protolytic equilibrium [Hf(C2H3O2)2(OH)2(H2O)2] ⇌ [Hf(C2H3O2)2(OH)3(H2O)]⁻ + H⁺ in aqueous medium, ligand, in any protonation state: acetate / ωB97M-V/SMD//B3LYP-D4 with 12 explicit outer waters (remark: this method missed its lab check; the method's mean absolute error on like measurements is 1.6 log units) / pKa at 25 °C 5.5 / standard Gibbs energy of reaction at 25 °C 31.3 kJ/mol
β-Si3N4(0001) surface terminated with 6.0 NH2 and 6.0 NH per nm², band of the bend of NH bonded to two Si (the 3rd highest in wavenumber of 3 such; one mode per cell) at the reacting site after the step N-H* + HfI4 → N-HfI3* + HI, supercell cross-section 1.5 nm² / rev-vdW-DF2 (remark: such values missed their lab check in r2SCAN+rVV10; the product may have lower forms) / harmonic wavenumber 796 cm-1
layered hexagonal AlN alloyed with Mg and Si (8.33% and 8.33% of the cation sublattice, respectively), flat layers imposed, wz (0001) in-plane lattice, ε_∥ = -1%, 1 SQS, Al40Mg4Si4N48 / r²SCAN+rVV10 (remark: the same calculation in HSE06 missed its lab check) / computed band gap (counting any defect levels) 3.92 eV
AlN, Ru replacing Al (Ru_Al), charge 0, spin 1/2, about C1 symmetry, nucleus: Al with 4 N at 1.86 to 1.89 Å, 3.21 Å from the atom with the most spin / PBEsol on HSE06 geometries / quadrupole coupling eQVzz/h of ²⁷Al -2.09 MHz / net spin on the atom (in its Voronoi cell) 0.018 electrons